compound  symmetry  system  method  remark  result  experiment
RbTl₂Sn₂(105) surface  I4/mmm  -  r²SCAN+rVV10  -  surface energy per unit area 0.55 J/m²  -
SrAl₄  I4/mmm  -  r2SCAN  -  rigidity modulus 33 GPa; elastic modulus 82 GPa  -
Co₃InSn₂(303̄1) surface  P6/mmm  -  r²SCAN+rVV10  -  surface energy per unit area 1.58 J/m²  -
Tb₆RhCd₅  Immm  -  r2SCAN  4f moments left out  magnetic moment per atom 0.00 Bohr magnetons per atom  -
Li₂Cu₅Si₄O₁₄  P1̄  -  r²SCAN+U  without scattering by spins  κ_ph,a (300 K, r2SCAN+U BTE) 3.73 W m⁻¹ K⁻¹; lattice thermal conductivity along the b axis at 300 K (BTE, r2SCAN+U) 3.57 W m⁻¹ K⁻¹; r²SCAN+U Boltzmann transport lattice thermal conductivity κ_lat along [001] at 300 K 4.01 W m⁻¹ K⁻¹; maximum directional κ_L at 300 K from the r2SCAN+U phonon Boltzmann transport equation 5.98 W m⁻¹ K⁻¹; orientation-averaged κ_ph at 300 K with all elements monoisotopic (Boltzmann transport, r2SCAN with a Hubbard U correction) 4.38 W m⁻¹ K⁻¹  -
Ba₂PrOsO₆  C2/m  -  r2SCAN  4f moments left out  maximum local magnetic moment 1.36 Bohr magnetons; spontaneous magnetization 0.00 T; lowest energy among non-FM spin configurations, referenced to FM -55 meV per magnetic atom  -
Zr₃SnO₈(021) surface  P2  -  PBEsol  -  surface energy per unit area 1.41 J/m²  -
MgTe(210) surface  Fm3̄m  -  r2SCAN  -  surface energy per unit area 0.39 J/m²  -
SrB₄O₇  Pmn2₁  -  r²SCAN+rVV10  -  ρ_calc 4.05 g/cm^3; decomposition energy (negative if stable) -48 meV/atom; cohesive energy (E_coh) 6.81 eV atom⁻¹  density = 4.01 g/cm³ (orthorhombic, single crystal)
Sr₆Nb₂O₁₁  P1  -  HSE06  -  static dielectric constant κ 16.9  -
stillwellite-type PrGeBO5  P31  -  the Bethe-Salpeter equation for an X-ray absorption spectrum (on r²SCAN's bands)  at one of O's 5 sites  BSE absorption cross-section at the first O K-edge peak 0.84 Mb  -
V₇Pd  Im3̄m  -  r2SCAN  -  V/N 13.3 A^3/atom  -
Ba₂SrWO₆(111) surface  C2/m  -  r2SCAN  perhaps lowered by a distortion  surface energy per unit area 0.86 J/m²  -
TlInS₂-III  -  -  r2SCAN  -  formation energy from the elements -0.70 eV atom⁻¹  -
CuSbP2Se6  R-3  -  r²SCAN+rVV10  -  ρ_calc 4.82 g/cm^3; decomposition energy (negative if stable) 10 meV/atom; cohesive energy (E_coh) 3.19 eV atom⁻¹  -
Ag₂BeSnS₄  I4̄2m  -  r2SCAN  -  rigidity modulus 22 GPa; elastic modulus 60 GPa  -
Y2CuGe4O12  P-1  (121) surface  r2SCAN  -  surface energy per unit area 0.95 J/m²  -
Bi₂Mg₄O₉  P3̄c1  -  r2SCAN  -  ρ_calc 6.35 g/cm^3; decomposition energy (negative if stable) -8 meV/atom; cohesive energy (E_coh) 4.50 eV atom⁻¹  -
Pd₃Se₂(101̄4) surface  R32  -  r2SCAN  -  work function Φ 5.20 eV  -
Sr₂SbCl  R3̄m  -  r2SCAN  -  bulk modulus K 25 GPa  -
Ho₄Ir₇Ge₆  Im3̄m  -  r2SCAN  -  ρ_calc 14.03 g/cm^3; decomposition energy (negative if stable) -95 meV/atom; density of states at the Fermi level 0.30 per eV per atom  -
KNb₅Te₈  C2/m  -  r²SCAN+rVV10  -  ω_p,mid/ω_p,max (principal values) 0.62; total solar absorptance of a smooth, flat surface 57 %; daylight transmittance at a film thickness of 10 nm 36 %; −Re(ε)/Im(ε) at a wavelength of 633 nm 0.00; R(633 nm) 41 %; reflectance contrast between polarisations at 633 nm 1 points  -
orthorhombic BiVO₄  -  -  r2SCAN  -  magnetic moment per atom 0.00 Bohr magnetons per atom  -
Sc₂RuZn₃(213̄1) surface  R3̄m  -  r2SCAN  -  work function Φ 3.60 eV  -